1. Sr₃Sb₄ (Fdd2): MACE-MPA-0 (machine-learned potential) K0 29 GPa
2. ordered Zr₀.₅Ti₀.₅Se₂ (P-3m1): PBE+D3(BJ) K0 39 GPa
3. SnSi4C5 (P3m1): PET-OMAD-S (machine-learned potential) K0 192 GPa
4. cubic lead hafnate: DFT-PBE K0 166 GPa; vs measured: PbHfO3 (orthorhombic perovskite, Pbam): bulk modulus = 142 GPa
5. LuTaO₄ (lutetium tantalate) (Pmn2₁): SevenNet-l3i5 (machine-learned potential) K0 106 GPa
6. wurtzite magnesium telluride: PET-MAD-S 1.6+D3(BJ) (machine-learned potential) K0 36 GPa
7. GeHfO4 (Cmmm): SevenNet-l3i5+D3(BJ) (machine-learned potential) K0 219 GPa; vs measured: GeHfO4 (I41/a): bulk modulus = 242 GPa
8. Cd₂ZnSSe₂ (I-4m2): SevenNet-l3i5 (machine-learned potential) K0 51 GPa
9. AgCuAl2 (P-6m2): EAM (force field) (remark: doubtful: it relaxed to a cell whose proportions differ from the given one's by over 8%) K0 103 GPa
10. AuAlSeTe (R3m): SevenNet-0 (machine-learned potential) K0 45 GPa
11. Zr₂V₃W₄Mo (Cmm2): MACE-MPA-0 (machine-learned potential) K0 246 GPa
12. rock-salt hafnium mononitride: optB88-vdW K0 276 GPa; vs measured: bulk modulus = 306 GPa (rock salt, from single-crystal elastic constants)
13. TiO₂ (titania) (P4₂/mnm), cell parameters taken from SnO₂: DFT-r2SCAN K0 105 GPa; vs measured: TiO2 (rutile, P42/mnm): bulk modulus = 209 GPa (from high-pressure experiments)
14. TaWSSe₃ (P3m1): PBE+D3(BJ) K0 56 GPa
15. cubic barium plumbate: SevenNet-l3i5 (machine-learned potential) K0 103 GPa
16. Ba2ZrSnO6 (P4/mmm): rigid-ion Morse (force field) K0 167 GPa
17. MoCoSi (F-43m): PET-OMat-S (machine-learned potential) K0 177 GPa
18. TiAlN2 (P4/mmm): DFT-r2SCAN K0 278 GPa
19. MnCoNi₆ (P4/mmm): DFT-PBE K0 188 GPa
20. PdCu₅Sn₆ (P-3m1): PET-OMAD-S (machine-learned potential) K0 88 GPa
21. PbSiGe₂ (R3m): SevenNet-0 (machine-learned potential) (remark: doubtful: it relaxed to a cell whose proportions differ from the given one's by over 8%) K0 41 GPa
22. HfTi₂TaSi₄ (Pmmm): PET-OMAD-S (machine-learned potential) K0 141 GPa
23. B2 AlRu: DFT-PBEsol K0 221 GPa; vs measured: bulk modulus = 208 GPa
24. B2 TiZn (Pm-3m): DFT-PBE K0 109 GPa
25. AuAg₃Sn₄ (P2/m): PW91 K0 62 GPa
26. NiCuAl3 (P-3m1): EAM (force field) K0 87 GPa
27. TiHf₂NbSi₄ (Pmmm): PET-OMat-S (machine-learned potential) K0 132 GPa
28. L12 SnNi₃: DFT-PBE K0 164 GPa
29. YScAlN₃ (P3m1): PET-OMAD-S (machine-learned potential) K0 196 GPa
30. HfTiRuN₃ (P3m1): PET-OMAD-S (machine-learned potential) K0 259 GPa
31. AgCuHgI₄ (P222): SevenNet-l3i5 (machine-learned potential) K0 13 GPa
32. PdNi₂ (Immm): MEAM (force field) K0 188 GPa